Simulation summary

At the PBEsol on r²SCAN geometries level, an Au atom dissolved interstitially in amorphous Ru50Ti50 (relaxed from the largest voids, mean over sites) (remark: not checked against measurements; a learned potential made the glass) shows an E_sol (ref. bulk Au) of -0.08 eV.
At the RPBE on r²SCAN geometries level, Ge on Ta's site in TaN [P-6m2] (remark: not checked against measurements) shows a solution energy of Ge relative to bulk Ge and bulk Ta of 4.20 eV.
At the r²SCAN+rVV10 on rescaled r²SCAN geometries level, the V_Ti–P complex in Si2 Ti1 [Cmcm, no. 63] (P next to 8 Si, including the vacancy's formation, P taken from PH3 with release of H2, removed Ti referred to the pure element) (remark: not checked against measurements) shows a dissolution energy neglecting zero-point vibrations of 4.44 eV and an impurity solution energy after r2SCAN zero-point correction of 4.25 eV.
According to optB86b-vdW on r²SCAN geometries, a Zn_{Ni} center in Ni2 Si1 [Pnma, no. 62] (the lowest of the inequivalent sites) (remark: not checked against measurements) has a solution energy of Zn relative to bulk Zn and bulk Ni of 1.26 eV.
According to r²SCAN+rVV10 on rescaled r²SCAN geometries, the V_N–C complex in N6 Ta5 [P63/mcm, no. 193] (C next to 5 Ta and 1 N, including the vacancy's formation, C taken from CH4 with release of H2, removed N referred to the pure element) (remark: not checked against measurements; the real crystal is probably full of vacancies, unlike this ideal one) has a dissolution energy neglecting zero-point vibrations of 2.39 eV and an impurity solution energy after r2SCAN zero-point correction of 1.84 eV.
At the PBEsol on r²SCAN geometries level, an Ir_{Zr} center in N1 Zr1 [Fm-3m, no. 225] (remark: not checked against measurements) shows a solution energy of Ir relative to bulk Ir and bulk Zr of 6.00 eV.
At the RPBE on r²SCAN geometries level, a La_{Au} center in Al2 Au1 [Fm-3m, no. 225] (remark: not checked against measurements) shows a solution energy of La relative to bulk La and bulk Au of 3.39 eV.
According to HSE06 on r²SCAN geometries, one Ag interstitial in porous carbon-doped oxide (SiCOH) with a methyl-to-Si ratio of 2/3 (charge -1, Fermi level at mid-gap, mean over cells' lowest sites) (remark: not checked against measurements; the glass is a bond-switching model) has an E_sol vs. isolated Ag atom of 2.04 eV.
According to r²SCAN, a Be_{N} center in N1 V2 [P-31m, no. 162] (the lowest of the inequivalent sites, rich limits set by the pure elements or spontaneous vacancies, ignoring other compounds) (remark: not checked against measurements) has a heat of solution of bulk beryllium at the V-rich limit of 1.42 eV and a heat of solution of bulk beryllium at the N-rich limit of 4.70 eV.
At the PBEsol on r²SCAN geometries level, a Zn_{Si} center in Pd2 Si1 [P-62m, no. 189] (the lowest of the inequivalent sites) (remark: not checked against measurements) shows a solution energy of Zn relative to bulk Zn and bulk Si of 0.83 eV.
At the RPBE on r²SCAN geometries level, a Ga_{Ru} center in Ru1 Si1 [Pm-3m, no. 221] (remark: not checked against measurements; may not be converged with the cell's size) shows a solution energy of Ga relative to bulk Ga and bulk Ru of 3.81 eV.
At the r²SCAN+rVV10 on r²SCAN geometries level, an Ti atom dissolved interstitially in amorphous HfSiO4 (charge +1, Fermi level at mid-gap, mean over cells' lowest sites) (remark: not checked against measurements; a learned potential made the glass; charge or spin leaves the guest in some cells) shows an E_sol (ref. bulk Ti) of -0.61 eV and an E_sol vs. isolated Ti atom of -5.48 eV.
According to optB86b-vdW on r²SCAN geometries, a Cu_{Al} center in Al3 Ru2 [I4/mmm, no. 139] (the lowest of the inequivalent sites) (remark: not checked against measurements) has a solution energy of Cu relative to bulk Cu and bulk Al of 1.64 eV.
According to optB86b-vdW on r²SCAN geometries, a Co_{Ir} center in Ir1 O2 [P42/mnm, no. 136] (rich limits set by the pure elements or spontaneous vacancies, ignoring other compounds) (remark: not checked against measurements) has a heat of solution of bulk cobalt at the Ir-rich limit of -0.45 eV and a heat of solution of bulk cobalt at the O-rich limit of -3.29 eV.
According to PBEsol on r²SCAN geometries, a Cd_{Mo} center in Mo1 N1 [Pnma, no. 62] (rich limits set by the pure elements or spontaneous vacancies, ignoring other compounds) (remark: not checked against measurements; the perfect host can distort, which makes this less sure) has a heat of solution of bulk cadmium at the Mo-rich limit of 3.39 eV and a heat of solution of bulk cadmium at the N-rich limit of 2.32 eV.
According to optB86b-vdW on r²SCAN geometries, a Ga_{Hf} center in Hf1 N1 [Fm-3m, no. 225] (rich limits set by the pure elements or spontaneous vacancies, ignoring other compounds) (remark: not checked against measurements) has a heat of solution of bulk gallium at the Hf-rich limit of 4.05 eV and a heat of solution of bulk gallium at the N-rich limit of 2.39 eV.
According to r²SCAN+rVV10, one H2O molecule in amorphous GeSe (at one cell's lowest site, centred 2.83 Å from the nearest atom of the undisturbed glass, closest contact H to Se 2.36 Å) (remark: not checked against measurements; a learned potential made the glass) has an E(host + dissolved gas) − E(host) − E(free gas) of -0.54 eV and a ZPE term in the dissolution energy of 0.07 eV.
According to r²SCAN+rVV10 on r²SCAN geometries, an added molybdenum atom in sp²-hybridized amorphous BN (charge +1, Fermi level at mid-gap, mean over cells' lowest sites) (remark: not checked against measurements; the glass is a bond-switching model; the glass settled further in some cells) has an E_sol (ref. bulk Mo) of 2.54 eV and an E_sol vs. isolated Mo atom of -3.44 eV.
According to RPBE on r²SCAN geometries, a La_{Ni} center in Ni1 Si2 [Fm-3m, no. 225] (remark: not checked against measurements) has a solution energy of La relative to bulk La and bulk Ni of 5.02 eV.
At the r²SCAN+rVV10 on rescaled r²SCAN geometries level, N trapped at a vacancy of Ta in TaSi2 [P6222] (N next to 4 Si, including the vacancy's formation, N taken from NH3 with release of H2, removed Ta referred to the pure element) (remark: not checked against measurements) shows a dissolution energy neglecting zero-point vibrations of 5.11 eV and an impurity solution energy after r2SCAN zero-point correction of 4.68 eV.
According to RPBE on r²SCAN geometries, an Ti atom dissolved interstitially in amorphous TaN (relaxed from the largest voids, mean over sites) (remark: not checked against measurements; a learned potential made the glass; an estimate, as the glass settled further at some sites) has an E_sol (ref. bulk Ti) of -0.70 eV.
According to HSE06 on r²SCAN geometries, an Al atom dissolved interstitially in amorphous GeSe (charge +3, Fermi level at mid-gap, mean over cells' lowest sites) (remark: not checked against measurements; a learned potential made the glass) has an E_sol vs. isolated Al atom of -3.53 eV.
At the r²SCAN level, the V_Si–Ar complex in Co1 Si2 [Fm-3m, no. 225] (Ar next to 4 Co and 6 Si, including the vacancy's formation, Ar taken from Ar gas, removed Si referred to the pure element) (remark: not checked against measurements) shows a dissolution energy neglecting zero-point vibrations of 7.78 eV and a zero-point-corrected energy of solution ΔE_sol of 7.81 eV.
According to PBE0-D3(BJ) on r²SCAN+rVV10 geometries, one Ar atom in La2Si2O7 glass (at one cell's lowest site, centred 2.63 Å from the nearest atom of the undisturbed glass, closest contact Ar to O 2.80 Å) (remark: not checked against measurements; a learned potential made the glass) has an E(host + dissolved gas) − E(host) − E(free gas) of 0.19 eV.